MoI(ads) → Mo(ads) + I(ads) on Mo₃Si(110) (Si termination) with 11.8 Si nm⁻² preadsorbed, supercell area of 1.35 nm² by harmonic transition-state theory on r2SCAN+rVV10//rev-vdW-DF2 (remark: the same calculation in rev-vdW-DF2 missed its lab check on clean surfaces' barriers; the surface itself rearranges; the barrier may be too high, as the path starts above the reactants' lowest state) => log10 of the forward rate coefficient in s⁻¹ at 200 °C 5.9, log10 of the forward rate coefficient in s⁻¹ at 300 °C 7.0, log10 of the forward rate coefficient in s⁻¹ at 400 °C 7.8, log10 of the reverse rate constant in s⁻¹ at 300 °C, per site at unit coverages 9.5
reaction Co(EtCp)2* → Co(EtCp)* + (EtCp)* on Si-terminated CoSi2(111) precovered with 6.1 Co per nm², supercell area of 1.49 nm² by harmonic transition-state theory on rev-vdW-DF2 (remark: this method missed its lab check on clean surfaces' barriers; the path may rise further; only an estimate, as no saddle converged; may be too fast, as any rise to the separated fragments isn't counted) => log10 of the forward rate coefficient in s⁻¹ at 200 °C -0.6, log10 of the forward rate coefficient in s⁻¹ at 300 °C 1.8, log10 of the forward rate coefficient in s⁻¹ at 400 °C 3.4, log10 of the reactive sticking probability at 300 °C -0.2
PF* dissociation to F* and P* on the Rh(100) surface by harmonic transition-state theory on RPBE//rev-vdW-DF2 => log10 of the forward rate coefficient in s⁻¹ at 200 °C -1.8, log10 of the forward rate coefficient in s⁻¹ at 300 °C 0.8, log10 of the forward rate coefficient in s⁻¹ at 400 °C 2.6, log10 of the reverse rate constant in s⁻¹ at 300 °C, per site at unit coverages 5.2
dissociation step *(CH₃)₂NNH₂ → *N(CH₃)₂ + *NH₂ on Cl/Mo(110) with 8.0 Cl atoms per nm² already on the surface, supercell area of 1.12 nm² by harmonic transition-state theory on optB88-vdW//rev-vdW-DF2 (remark: the same calculation in rev-vdW-DF2 missed its lab check on clean surfaces' barriers; the layer rearranges into a higher form than its reference, and a lower one may exist; the barrier may be too high, as the path starts above the reactants' lowest state; may be too fast, as any rise to the separated fragments isn't counted) => log10 of the forward rate coefficient in s⁻¹ at 200 °C 3.6, log10 of the forward rate coefficient in s⁻¹ at 300 °C 5.1, log10 of the forward rate coefficient in s⁻¹ at 400 °C 6.2
reaction Ir(MeCp)(cod)* → Ir(cyclo[CCH2CH2CHCHCH2CH2CH])(MeCp)* + H* on Ir(111) precovered with 3.7 NH per nm², 1.61 nm² cell, cod: 1,5-cyclooctadiene by harmonic transition-state theory on rev-vdW-DF2 (remark: this method missed its lab check on clean surfaces' barriers; the layer has a lower arrangement that the search missed; the search may have missed a lower arrangement of the layer; may be too fast, as any rise to the separated fragments isn't counted) => log10 of the forward rate coefficient in s⁻¹ at 200 °C 3.3, log10 of the forward rate coefficient in s⁻¹ at 300 °C 5.0, log10 of the forward rate coefficient in s⁻¹ at 400 °C 6.2
the reaction SiH4* → SiH3* + H* on Si-terminated tetragonal MoSi2(112) precovered with 6.5 Br per nm², 1.24 nm² cell by harmonic transition-state theory on RPBE//rev-vdW-DF2 (remark: the surface itself rearranges; the layer has a lower arrangement that the search missed; the layer rearranges into a higher form than its reference, and a lower one may exist; the reactant is unbound in this method, so this means little) => log10 of the forward rate coefficient in s⁻¹ at 200 °C 0.2, log10 of the forward rate coefficient in s⁻¹ at 300 °C 2.1, log10 of the forward rate coefficient in s⁻¹ at 400 °C 3.4
the reaction Al(N(CH3)2)3Cl* → Al(N(CH3)2)2Cl* + N(CH3)2* on Al/Ru-terminated RuAl(110) by harmonic transition-state theory on RPBE//rev-vdW-DF2 => log10 of the forward rate coefficient in s⁻¹ at 200 °C 9.2, log10 of the forward rate coefficient in s⁻¹ at 300 °C 9.8, log10 of the forward rate coefficient in s⁻¹ at 400 °C 10.2, log10 of the reverse rate constant in s⁻¹ at 300 °C, per site at unit coverages 2.6
elementary step NH₃* → NH₂* + H* on the Ru(0001) surface precovered by 3.1 Me-amd nm⁻², 1.59 nm² cell, Me-amd: N,N'-dimethylacetamidinate by harmonic transition-state theory on optB88-vdW//rev-vdW-DF2 (remark: the same calculation in rev-vdW-DF2 missed its lab check on clean surfaces' barriers) => log10 of the forward rate coefficient in s⁻¹ at 200 °C 2.7, log10 of the forward rate coefficient in s⁻¹ at 300 °C 4.6, log10 of the forward rate coefficient in s⁻¹ at 400 °C 5.9, log10 of the reverse rate constant in s⁻¹ at 300 °C, per site at unit coverages -0.7, log10(s_r) at 300 °C, with s_r the reactive sticking coefficient without blocking by the layer -8.0